| formula | space group | system | theory | remark | result |
|---|---|---|---|---|---|
| Ba₃SiS₂O₃ | #160 | - | r2SCAN+D3(BJ) | - | calculated bandgap energy 3.49 eV |
| Ti₄SiCN | #36 | - | DFT-HSE06 | - | calculated bandgap energy 0.00 eV |
| VPt4SSe9 | P3m1 | Te substituting for Se (site 8 of 9), 1 in 27 | HSE06+D3(BJ) | doubtful: the cells may differ in a second way, such as a distortion that only some of them made, so their differences needn't come from the stated change | net μ_spin per cell 4.467 μB; maximum site-projected spin moment 1.760 μB |
| Cs₂VF₄ | #139 | (100)-oriented surface, 4.2 Å thick layer | HSE03 | not the ground state; doubtful: it includes the strain energy of another functional's geometry | specific surface energy 0.30 J m⁻² |
| In₃Al₃P₂As₄ | #21 | neutral As-on-Al antisite (As_Al) (next to 4 As), 24-atom host supercell, chemical potentials taken from the elemental phases | PBEsol+D3 | doubtful: it includes the strain energy of another functional's geometry | formation enthalpy 2.30 eV |
| HfTi2C2N | I4mm | (110) surface, 6.6 Å film | HSE03+SOC | - | near-Fermi-level density of states (DOS, window half-width ≈ 0.2 eV) 0.221 states/eV per atom |
| TbAu₂Si₂ | #139 | - | DFT-PBEsol | - | average volume per atom 18.1 Å3/atom |
| Rh₅Ni₄ | #139 | (001)-oriented surface, 5.5 Å thick layer | DFT-HSE06 | doubtful: it includes the strain energy of another functional's geometry | specific surface energy 1.96 J m⁻² |
| Ba₂SiS₄ (barium orthothiosilicate) | #11 | neutral vacant S site (Vac_S) (site 1 of 3), 28-atom host supercell, chemical potentials taken from the elemental phases | r2SCAN+D3(BJ)-ATM | - | formation enthalpy 3.40 eV |
| BaPtZn₄ | #51 | - | DFT-r2SCAN | - | near-Fermi-level density of states (DOS, window half-width ≈ 0.4 eV) 0.447 states/eV per atom |
| LaAgW₂O₈ (silver lanthanum double tungstate) | #82 | - | PET-OMat-S (machine-learned potential) | - | B_0 69 GPa |
| CdHg₂Te₃ | #156 | Ga on the Hg site (Ga_Hg) (site 3 of 4), 1 of 12 replaced | DFT-PBEsol | doubtful: it includes the strain energy of another functional's geometry | substitution energy E_sub 0.22 eV |
| CuSbS | Pnma | Nb substituting for Sb, 1 in 8 | r2SCAN+D3(BJ) | - | net μ_spin per cell 1.994 μB; maximum site-projected spin moment 1.135 μB |
| β-silylpotassium | #62 | - | DFT-HSE06 | - | calculated largest spacing between adjacent energy levels near the Fermi level 3.299 eV; calculated E_LUMO − E_HOMO 3.299 eV |
| Ba2Pt6GaGe | R-3m | neutral Pt interstitial, 30-atom cell | DFT-r2SCAN | - | near-Fermi-level density of states (DOS, window half-width ≈ 0.4 eV) 0.377 states/eV per atom |
| AgIn₅S₄Se₄ | #111 | neutral S-on-Se antisite (S_Se), 28-atom host supercell, chemical potentials taken from the elemental phases | r2SCAN+D3(BJ)-ATM | - | formation enthalpy -0.18 eV |
| Zr₃Mo₃N₄ | #155 | vanadium on the Zr site, 1 of 12 replaced | DFT-PBEsol | - | near-Fermi-level density of states (DOS, window half-width ≈ 0.4 eV) 0.541 states/eV per atom |
| CaIr₂Zn₄ | #139 | (101)-oriented surface, 8.2 Å thick layer | DFT-HSE06 | - | calculated bandgap energy 0.00 eV |
| Ca₂CdSbBi | #36 | - | PET-OMat-S (machine-learned potential) | - | isotropic shear modulus μ (Hill approximation) 16.91 GPa; VRH-averaged elastic modulus E 43.29 GPa; Voigt-Reuss-Hill Poisson ratio ν_VRH 0.280; longitudinal sound speed in the polycrystalline material 3.139 km/s; polycrystalline transverse sound velocity 1.736 km/s; Θ_D (elastic) 183.4 K |
| TiTe | P4/nmm | neutral N interstitial, 32-atom cell | mBEEF | - | near-Fermi-level density of states (DOS, window half-width ≈ 0.4 eV) 0.627 states/eV per atom |
| InGaTe₂ | #156 | - | HSE06+D3 | - | lattice parameter a 4.190 Å; c-axis lattice parameter 35.48 Å; D_calc 5.416 g/cc; avg. NN distance r_NN 2.688 Å; average interlayer distance d 8.870 Å |
| CuHgF5 | P-1 | neutral F vacancy (next to 2 Cu), 28-atom cell, from the pure elements | DFT-HSE06 | doubtful: it includes the strain energy of another functional's geometry | formation enthalpy 1.50 eV |
| Sr₂PtCu₃As₄ | #115 | Pb on the As site (Pb_As) (site 2 of 3), 6.25% Pb doping | DFT-HSE06 | - | near-Fermi-level density of states (DOS, window half-width ≈ 0.4 eV) 0.306 states/eV per atom |
| LaIrSn₃ | - | slab model of the (100) surface, ~10 Å thick, indexed on the ordered crystal's axes | BLYP | - | work function Φ 3.77 eV |